Computed values

amorphous 3:1:1 indium-gallium-zinc oxide, O atom (bonded to 2 In and 1 Ga at 1.89 to 2.20 Å), pristine, quenched model 6
functional: r2SCAN
remark: such values missed their lab check; a learned potential made the glass
electric quadrupole coupling constant C_Q of the O-17 nucleus: 6.39 MHz
asymmetry parameter η of the electric field gradient tensor: 0.39